Calculated properties

With PW6B95-D3(BJ)//ωB97X-D3(BJ), we obtain for SiH2I2 + HI → SiHI3 + H2 (gas-phase protonolysis) a 298 K reaction enthalpy of -67.3 kJ mol⁻¹.
With ωB97M-V/C-PCM//B3LYP-D4, we obtain for the cleavage of the In–As bond by H3PO4 in water for the InCl2(H2O)-AsH2 cluster model of InAs (3 additional explicit water molecules, 1 M etchant, pathway in which the metal first binds the incoming group) (remark: this method missed its lab check; the change with temperature is unreliable; the metal has fewer neighbors than in many solids, so may react far more easily than its film; the metal may hold too few waters; ωB97M-V's barriers on metals are below measured ones) a log10 of the pseudo-first-order Eyring rate constant per bond in s⁻¹ at 80 °C and 1 mol/L etchant of -0.4 and a log10 of the pseudo-first-order Eyring rate constant per bond in s⁻¹ at 160 °C and 1 mol/L etchant of 0.0.
Calculations on the gas-phase reaction Co(dmae)2 → Co(dmae) + dmae (dmae: 2-dimethylaminoethoxo) with PBE0-D3(BJ) yield an interatomic distance from cobalt to the oxygen atom of the leaving ligand in the reactant of 1.822 angstrom, an interatomic distance from cobalt to the nitrogen atom of the leaving ligand in the reactant of 1.972 angstrom, a summed Wiberg-Mayer bond order to the departing ligand of 0.86, a q_Bader(LG), reactant (LG = leaving group) of -0.53 e and an unrelaxed electronic dissociation energy of 513 kJ mol⁻¹.
Calculations on the wet-etch reaction in which aqueous OH⁻ breaks the Si-Si bond of silicon modeled as a SiH2(OH)-SiF3 cluster (3 additional explicit H₂O, etchant at 1 mol L⁻¹, associative reaction path) with PBE0-D3(BJ)/SMD//B3LYP-D4 (remark: this method missed its lab check) yield a Gibbs free energy of the product complex relative to the separated reactants at 25 °C of -96.1 kJ mol⁻¹.
Calculations on Si–C bond cleavage in the SiC or SiCO cluster model SiF3-CH(SiH3)2 by OH⁻ in aqueous solution (3 additional explicit H₂O, etchant at 1 mol L⁻¹, associative reaction path) with ωB97M-V/SMD//B3LYP-D4 (remark: this method missed its lab check; no saddle was found, so a constrained structure stands in for it) yield an electronic energy of transition state 1 (silicon–oxygen bond formation) referenced to the infinitely separated reactants of -26.7 kJ mol⁻¹.
Calculations on the [011]-oriented step edge on the (100) face of Ir (Fm-3m, cubic) (unreconstructed, monatomic step, from vicinal (7 -1 1), terrace width 9.5 Å) with r²SCAN+rVV10 on rescaled PBEsol geometries (remark: such dipoles came out smaller than the few measured ones) yield a step dipole per period along the edge (positive values lower the work function) of 0.127 D.
Calculations on an In atom (bonded to 5 O; 3.09 Å from the defect) at interstitial H (charge -1; as a hydroxyl; nearest metals In at 2.5 Å, In at 2.8 Å, In at 2.8 Å, In at 3.1 Å and In at 3.4 Å) in amorphous In-Zn oxide (In:Zn = 2:1) with LAK on r²SCAN geometries (remark: such values missed their lab check, which had only other elements; a learned potential made the glass; metals trap two of the electrons, and in HSE06 such forms are almost never as stable as charge +1; includes a lasting rearrangement of the glass) yield a ¹¹⁵In quadrupole coupling C_Q (eQV_zz/h) of -180 MHz.
Calculations on an ordered monolayer of the thiol C2H6S (R-SH → RS* + ½ H2, R = ethyl) on bare Ta(110) surface with optB88-vdW on rev-vdW-DF2 geometries (remark: not checked against measurements; a small difference, which magnifies errors) yield a reaction energy ΔEr per molecule inserted into the monolayer (from 3.72 to 4.35 molecules/nm², negative if downhill) of -2.4 eV and a reaction energy ΔEr per molecule inserted into the monolayer (from 4.35 to 5.21 molecules/nm², negative if downhill) of -2.1 eV.
With rev-vdW-DF2//r²SCAN+rVV10, we obtain for the reaction N-H* + MoCl5 → N-MoCl4* + HCl at a full inhibitor layer of methanesulfonic acid (bound by MeSO3H + NH2* → CH3SO3* + NH3; 3.4 per nm²) on amorphous Si3N4 with 4.3 NH2 and 4.3 NH per nm² (1.16 nm² cell) (remark: not checked against measurements; an unconfirmed saddle; its edge-sharing tetrahedra may be unusually reactive; one patch of a glass that a learned potential made; the slab has a lower form) an apparent barrier (transition state vs. separated reactants) of 1.47 eV, an activation barrier from the adsorbed state of 2.13 eV and a transition-state energy difference between the inhibited and uninhibited surfaces (inhibited − uninhibited, each at its best site) of 2.31 eV.
Calculations on an O atom (neighbours Ga at 1.86 Å (which has 4 O), Ga at 1.93 Å (5 O), Ga at 2.02 Å (5 O); 2.68 Å from the defect) at an O vacancy holding one H (charge 0; as H on metal; the missing O was bonded to 3 Ga; nearest metals Ga at 1.4 Å, Ga at 1.8 Å, Ga at 2.6 Å, Ga at 3.4 Å and Ga at 3.5 Å) in amorphous-phase Ga2O3 with r2SCAN (remark: not checked against measurements; a learned potential made the glass; this form is never the stable one in HSE06) yield a ¹⁷O a_iso of -89.0 MHz, a smallest-magnitude principal component of the oxygen-17 hyperfine interaction of -65.0 MHz, an intermediate-magnitude ¹⁷O A-tensor principal component of -66.0 MHz and a largest-magnitude ¹⁷O A-tensor principal component of -136 MHz.
Calculations on the etch step *OH + *OH → *O + H2O(g) (H2O forming from OH and a neighbouring OH; once the site has reacted with 2 HF) on clean SrO-terminated (001) surface of tetragonal SrTiO3 (surface area of 1.21 nm² per cell) with r²SCAN+rVV10 (remark: not checked against measurements; a better way to the gas may need less) yield a desorption energy of the volatile product of 1.12 eV.
With DLPNO-CCSD(T)/CBS//B3LYP-D4 plus ωB97M-V/SMD solvation, we obtain for Si-Si scission by F⁻(aq) (Si model cluster: SiF3-SiH3) (3 additional explicit H₂O, etchant at 1 mol L⁻¹, associative reaction path) (remark: this method missed its lab check) an effective activation Gibbs energy at 25 °C (maximum rise above the lowest preceding minimum, reactants included) of 82.0 kJ mol⁻¹ and a log10 of the pseudo-first-order Eyring rate constant per bond in s⁻¹ at 25 °C and 1 mol/L etchant of -1.6.
With harmonic transition-state theory on rev-vdW-DF2, we obtain for the decomposition of SiHCl3* to SiCl3* + H* over silicon-terminated tetragonal MoSi2(112) with preadsorbed oxygen (12.1 atoms/nm²) (in-plane cell area 1.24 nm²) (remark: this method missed its lab check on clean surfaces' barriers; the surface itself rearranges; the layer rearranges into a lower form than its reference; the layer has a lower arrangement that the search missed; may include a further rebuilding of the surface; only an estimate, as no saddle converged) a log10 of the reverse rate constant in s⁻¹ at 300 °C, per site at unit coverages of 1.3.
With r²SCAN on r²SCAN+rVV10 geometries, we obtain for reacted B2H6 (split into B2H5 (on Mo) and H (on Mo)) on clean Mo(110) surface (coverage = 0.89/nm2) (remark: other products may be lower) a Φ_(surface+adsorbate) of 4.55 eV.
Calculations on a substitutional phosphorus impurity at the silicon site in quartz (O2Si) (P3_221, trigonal) (overall spin moment 1 μB when the defect charge is 0, 0 μB when it is -1, metastable arrangement when it is -1) with DD-r²SCAN (remark: one charge is never the lowest (negative U); such values missed their lab check) yield a lattice relaxation energy in charge state 0, starting from the relaxed structure of charge state -1 of 2.12 eV, a SHR in charge state 0, from the geometry of charge state -1 of 41, an energy of the effective phonon mode at charge 0, 1D configuration coordinate for the 0/-1 transition of 47 meV, a lattice relaxation energy in charge state -1, starting from the relaxed structure of charge state 0 of 2.27 eV, a SHR in charge state -1, from the geometry of charge state 0 of 44 and an energy of the effective phonon mode at charge -1, 1D configuration coordinate for the 0/-1 transition of 47 meV.
Calculations on an O atom (neighbours Zn at 1.89 Å (which has 4 O), Zn at 1.92 Å (4 O), Zn at 2.03 Å (4 O), Ga at 2.07 Å (5 O)) in non-crystalline In–Ga–Zn oxide with [In]:[Ga]:[Zn] = 1:3:2 (sample 4, generated by quenching, no defect introduced, smeared by 1 eV, energy axis anchored to the peak position measured for ZnO) with LAK with a full core hole on r²SCAN geometries (remark: not checked against measurements; a learned potential made the glass) yield an O K-edge XAS peak cross-section (1st of 3 peaks) of 1.00 Mb, an O K-edge absorption cross section at the 2nd of 3 peaks of 0.75 Mb and an oxygen K-edge X-ray absorption cross section at peak 3 of 3 of 0.73 Mb.